Computed values

MACE-MPA-0 (machine-learned potential) gives Ti4MgZnS8 [F-43m] a bulk elastic modulus of 86 GPa. In the lab, ZnO (hexagonal, P63mc) shows a bulk modulus of 143 GPa (293 K, polycrystal average from single-crystal data). DFT-PBEsol gives ZnO [F-43m] a bulk elastic modulus of 145 GPa. DFT (LDA) predicts that L21-TiNi₂Al has a bulk elastic modulus of 194 GPa. PET-OMat-S (machine-learned potential) gives SnSi5Ge6 [Pm] a bulk elastic modulus of 65 GPa. DFT-PBE predicts that Ga3 Y1 [Pm3̄m] has a bulk elastic modulus of 66 GPa. GFN1-xTB (tight binding) predicts that Al1 As3 Ga2 [I4̄m2] has a bulk elastic modulus of 59 GPa. DFT-PBEsol gives CuAu-ordered Ga2AsSb [P-4m2] a bulk elastic modulus of 59 GPa. GFN1-xTB (tight binding) predicts that Al4 As2 N1 P1 [R3m] has a bulk elastic modulus of 73 GPa.